Computed values

Q: What does HSE give for Ba2Ag2SeTeF2 (No. 99)?
A: The calculated largest E_g near the Fermi energy is 2.238 eV and the calculated E_gap (HOMO-LUMO) is 2.238 eV.

Q: What does HSE give for the (010) face of Ge2Bi2Se5 (No. 8) (thickness t = 5.7 Å)?
A: The calculated energy band gap is 1.7 eV.

Task: estimate the GGA-PBEsol result for the (110) surface of PdAgZn2 (P4/mmm) (4.0 Å film).
Answer: average nearest-neighbor distance 2.622 Å, distance between the top and bottom atomic planes of the slab 2.069 Å and shortest interatomic distance d_min 2.576 Å

Task: estimate the revTPSS result for a neutral Sb vacancy in CoSb2O6 (P-31m) (27-atom cell) (remark: not the ground state).
Answer: net spin magnetisation per cell 10 μ_B and maximum local spin moment 2.343 μ_B

Task: estimate the HSE result for Sr2ZnAl3 (No. 8) (remark: doubtful: it includes the strain energy of another functional's geometry).
Answer: formation enthalpy -0.3 eV atom⁻¹

Q: What does GGA-PBEsol give for Zr4Pt2Pd2AlGa3 (No. 44)?
A: The mean density of states in a window of roughly ±0.4 eV centred on E_F is 0.574 states/eV per atom and the ΔE_mix vs. P-6m2 Zr2PtPdGa2 and P-6m2 Zr2PtPdAl2 is -4.237 meV/atom.

Task: estimate the GGA-PBEsol result for a (110)-oriented film of Ca2Pd2In3 (film thickness ~8 Å, plane indexed on the ordered lattice, Ba replacing the outermost Ca atoms) (remark: doubtful).
Answer: mean density of states in a window of roughly ±0.2 eV centred on E_F 0.542 states/eV per atom

Task: estimate the rMS-RPBEl result for a 2D form of Ta3Te2 (No. 139) (2-layer-thick film) (remark: doubtful).
Answer: WF 3.6 eV

Q: What does HSE give for the (11-20) face of EuPdP (No. 194) (thickness t = 4.1 Å) (remark: doubtful)?
A: The mean density of states in a window of roughly ±0.2 eV centred on E_F is 0.543 states/eV per atom.

Task: estimate the BEEF-vdW result for a neutral F(i) center in NbMoSeTe3 (No. 156) (periodic cell with 24 atoms).
Answer: mean density of states in a window of roughly ±0.4 eV centred on E_F 0.541 states/eV per atom, net spin magnetisation per cell 0.001 μ_B and maximum local spin moment 0.000 μ_B

Q: What does GGA-PBEsol give for the (10-10) surface of Mg4Pd2Ag3 (P-3m1) (15.6 Å film)?
A: The surface formation energy is 1.3 J/m^2.

Q: What does MACE-MPA-0 (machine-learned potential) give for ordered InP0.8Sb0.2 (No. 82)?
A: The formation enthalpy is -0.2 eV atom⁻¹.

Task: estimate the SevenNet-0 (machine-learned potential) result for BiAlB2O6 (No. 5).
Answer: Debye temperature derived from elastic moduli 265.6 K

Q: What does r2SCAN+D3(BJ)-ATM give for a 2D form of InSbS3 (No. 12) (1 layer thick)?
A: The electron effective mass m* is 0.55 m_e.

Q: What does r²SCAN give for a neutral P-on-As antisite (next to 3 Al and 1 In) in In3AlP3As (R3m) (48-atom cell)?
A: The average outward movement of the atoms coordinating the defect site is -0.060 Å and the max. displacement of host atoms is 0.063 Å.

Q: What does HSE give for Pb6STeSe4 (No. 8)?
A: The calculated energy band gap is 0.9 eV.

Q: What does r2SCAN+rVV10 give for a Mo(W) center (next to 2 S and 4 Se) in W3ReSSe7 (No. 1) (on 1 of 6 sublattice sites) (remark: doubtful: the cells may differ in a second way, such as a distortion that only some of them made, so their differences needn't come from the stated change)?
A: The energy of substitution is -0.5 eV.

Q: What does LDA give for a Cu(Cd) center in CdInSbS (No. 160) (on 1 of 7 sublattice sites) (remark: doubtful: it includes the strain energy of another functional's geometry)?
A: The energy of substitution is 1.0 eV.

Q: What does HSE give for the (100) face of CsHgBrI2 (No. 11) (thickness t = 7.8 Å)?
A: The calculated smallest direct gap is 3.684 eV.

Q: What does r2SCAN+SOC give for a neutral H(i) center in LaRh2P2 (No. 154) (periodic cell with 30 atoms)?
A: The mean density of states in a window of roughly ±0.4 eV centred on E_F is 0.477 states/eV per atom.

Q: What does r2SCAN+SOC give for a neutral Pd vacancy in RhPd2Cu5 (I4/mmm) (32-atom cell, from the pure elements) (remark: doubtful: it includes the strain energy of another functional's geometry)?
A: The ΔE_f is 1.4 eV.

Q: What does GGA-PBEsol give for a (110) film of Co2Pt (about 7 Å thick ({100} on the underlying cubic axes), with Fe for the outermost Co)?
A: The WF is 5.0 eV.

Task: estimate the r²SCAN result for the (100) face of RuCo2CuAl4 (No. 139) (thickness t = 5.9 Å).
Answer: magnetization M 0.2 μB per atom

Task: estimate the r²SCAN result for a neutral Pd(Mg) center in Mg2PdGa8 (No. 123) (periodic cell with 33 atoms).
Answer: mean density of states in a window of roughly ±0.4 eV centred on E_F 0.335 states/eV per atom

Q: What does r2SCAN+D3(BJ)-ATM give for a Ta(W) center (site 1 of 2) in Mg3WO6 (No. 148) (on 1 of 4 sublattice sites)?
A: The energy of substitution is 0.1 eV.

Task: estimate the r²SCAN result for HgZn2SSe2 (No. 119).
Answer: V/N 24 Å3/atom

Q: What does HSE give for ullmannite-type IrBiSe?
A: The median optical excitation energy is 3.672 eV.

Q: What does HSE give for the (010) face of ordered CdS0.2Te0.8 (No. 8) (thickness t = 9.0 Å)?
A: The electron affinity χ is 3.7 eV.

Task: estimate the GGA-PBEsol result for a Rb(Ba) center (10-fold site) in Ba2GeBi2 (No. 12) (on 1 of 12 sublattice sites).
Answer: energy of substitution 1.6 eV

Q: What does MACE-MPA-0 (machine-learned potential) give for SrCaMnBiO6 (No. 8)?
A: The V/N is 13 Å3/atom.

Task: estimate the TM result for a neutral Ag interstitial in KAgF4 (I4/mcm) (24-atom cell, from the pure elements) (remark: doubtful: it includes the strain energy of another functional's geometry).
Answer: ΔE_f 0.0 eV

Task: estimate the r²SCAN result for BeZn2Hg2Te5 (Pm).
Answer: mass per unit volume 6.521 g/cm³, average nearest-neighbor distance 2.626 Å, unit-cell edge length a 7.611 Å, length of lattice vector b 4.388 Å, lattice parameter c 18.17 Å and lattice angle β of the conventional cell 98.28 °